Simulation summary

ordered Sc0.125Al0.875N (Cm, no. 8), Ta_i, atomically ordered alloy by DD-RSH-CAM (remark: a lower state may be missing; spin-orbit coupling matters here, and is left out; less sure for a partly filled d or f shell; an unsure finite-size correction; this method missed its lab check) -> transition level ε(+4/+5) measured from the VBM 1.90 eV, transition level ε(+4/+5) measured down from the CBM 4.12 eV
interstitial Al in organosilicate glass (SiCOH) with CH2 making up a quarter of the inter-silicon bridges, average of the lowest-energy sites of the cells by r2SCAN+rVV10 on r2SCAN geometries (remark: not checked against measurements; the glass is a bond-switching model) -> transition level ε(+1/+3) measured from the VBM 0.24 eV, transition level ε(0/+1) measured from the VBM 3.84 eV